Calculated properties

H-covered Al₀.₂₅Ga₀.₇₅N(000-1) surface, reaction Mg(C5H5)2(g) + H* → MgC5H5* + C5H6(g) (exchange with a surface group; the molecule's C atom bonds to the surface group's H atom, and the rest of the molecule stays on the surface) at a surface N atom, H on three top atoms in four, 1.04 nm² cell
functional: r2SCAN+rVV10
remark: crowded by its periodic images; one random arrangement of the alloy
zero-point correction to the activation barrier (from an intermediate): -0.06 eV
change in the transition-state energy on including ZPE, versus separated reactants: -0.08 eV